Simulation summary

crystal, symmetry, functional, result
intermetallic Ni₂PtAu, P4/nmm, DFT (r2SCAN), real relative permittivity (n² − k²) at 633 nm -13; imaginary permittivity ε″ at 633 nm 18
potassium mercury palladium bromide (KHg₂PdBr₈), P-1, r²SCAN+rVV10, conduction-band effective mass 1.60 m0